First-principles data

[transition-state theory on rev-vdW-DF2//r2SCAN+rVV10] amorphous SiO2 with 4.1×10¹⁴ OH/cm², reaction O-H* + Mo(PhEt)2 → O-Mo(PhEt)(PhEt·H)* (Mo(PhEt)2 = bis(ethylbenzene)molybdenum) at a full inhibitor layer of bis(dimethylamino)dimethylsilane (bound by SiMe2(NMe2)2 + H* → SiC4H12N* + C2H7N; 2.1 per nm²), 10 Pa gas pressure, 1.45 nm² cell (remark: not checked against measurements; one patch of a glass that a learned potential made; the product can fall back, so it assumes a further step that takes 1 s; the slab has a lower form; with estimated vibrations): log10(r_net / s⁻¹) per site at 150 °C, competing reactions neglected = -27.5, log10(r_net / s⁻¹) per site at 250 °C, competing reactions neglected = -25.2, log10(r_net / s⁻¹) per site at 350 °C, competing reactions neglected = -23.7
[r2SCAN+rVV10 on rescaled rev-vdW-DF2 geometries] Mo in place of one Si atom 1.9 Å below the Co/Si-terminated CoSi2(110) surface (remark: the same calculation in rev-vdW-DF2 missed its lab check on pure metals): ΔE_sub (Mo from Mo(s), Si to Si(s)) = 0.72 eV, segregation energy E_seg with respect to the same type of site at a depth of 3.8 Å (negative if this site is favoured) = -0.15 eV
[HSE06] ZnGaInO4 [P2/m, no. 10], F_i–F_O center, Ga and Zn ordered in rows, charge +1, spin 1/2, on the O site with 2 Ga and 2 Zn at a mean 1.99 Å, about C1 symmetry, nucleus: O with 1 Ga at 1.81 Å and 2 Zn at 2.11 to 2.13 Å, with the most spin: ¹⁷O principal hyperfine coupling constant (smallest in magnitude) = 29.0 MHz, oxygen-17 hyperfine interaction tensor eigenvalue with the middle absolute value = 29.9 MHz, ¹⁷O A-tensor eigenvalue of largest magnitude = -208 MHz, core correction A1c to the ¹⁷O Fermi-contact hyperfine coupling = 68.8 MHz
[transition-state theory on optB88-vdW//r2SCAN+rVV10] Ru (0001), bare, reaction [C2H5S]* + HfCp(NMe2)3 → NMe2* + [C2H5S]Hf(C5H5)(NMe2)2 (HfCp(NMe2)3 = (cyclopentadienyl)tris(dimethylamido)hafnium) at a full inhibitor layer of ethanethiol (bound by EtSH → C2H5S* + ½ H2; 6.3 per nm²), 10 Pa gas pressure, 1.57 nm² cell (remark: not checked against measurements; a structure isn't fully relaxed; an inhibitor lifts off the surface, over an unknown barrier; from a constrained structure, not a true saddle; with estimated vibrations): common logarithm of the forward reaction rate coefficient (per second, from the adsorbed state) at 250 °C = -39.9
[r²SCAN] amorphous In-Ga-Zn oxide (In:Ga:Zn = 3:2:1), In atom (bonded to 6 O; 2.94 Å from the defect) at interstitial H (charge +1; as a hydroxyl; nearest metals Ga at 2.4 Å, In at 2.6 Å, In at 2.9 Å, In at 2.9 Å and In at 3.1 Å) (remark: not checked against measurements; a learned potential made the glass; includes a lasting rearrangement of the glass; without the cell's charged background, about 0.2 eV higher per unit of positive charge; with the core hole its sign may differ): initial-state ΔBE(In 1s) vs. the In mean in the defect-free film = -0.20 eV, defect-induced initial-state shift in the In 1s binding energy of the same atom = 0.13 eV
[transition-state theory on rev-vdW-DF2//r2SCAN+rVV10] clean (001) surface of C54-TiSi2, tricarbonyl(trimethylenemethane)ruthenium adsorbed on a full inhibitor layer of acetylacetone (enol) (bound by Hacac → C5H7O2* + H*; 2.6 per nm²), less one molecule per cell,, 10 Pa gas pressure, 1.57 nm² cell (remark: not checked against measurements; the slab has a lower form; with estimated vibrations): base-10 logarithm of the equilibrium fractional coverage of the intact adsorbate at 250 °C, without reactions = -1.1
[transition-state theory on r2SCAN+rVV10] amorphous TiO2 with 4.1×10¹⁴ OH/cm², reaction MoCl5 → MoCl4* + Cl* at a full inhibitor layer of bis(dimethylamino)dimethylsilane (bound by SiMe2(NMe2)2 + H* → SiC4H12N* + C2H7N; 2.0 per nm²), less one molecule per cell,, 10 Pa gas pressure, 1.46 nm² cell (remark: not checked against measurements; a product has no bond to the surface, and might desorb; from a constrained structure, not a true saddle; one patch of a glass that a learned potential made; the product can fall back, so it assumes a further step that takes 1 s; with estimated vibrations): log10(r_net / s⁻¹) per site at 250 °C, competing reactions neglected = 0.7, log10(r_net / s⁻¹) per site at 400 °C, competing reactions neglected = -1.7, log10(r_net / s⁻¹) per site at 550 °C, competing reactions neglected = -3.9
[r2SCAN+rVV10] W (110), bare, reaction Mo(PhEt)2 → C16H19Mo* + H* (by C-H scission; Mo(PhEt)2 = bis(ethylbenzene)molybdenum) at a full inhibitor layer of bis(dimethylamino)dimethylsilane (bound by SiMe2(NMe2)2 → SiC4H12N* + C2H6N*; 1.3 per nm²), less one molecule per cell,, supercell area of 1.48 nm²: Bader net atomic charge of the reacting W at the saddle point = 0.19 e, Bader net atomic charge of the reacting C at the saddle point = -0.38 e, Bader net atomic charge of the reacting H at the saddle point = -0.12 e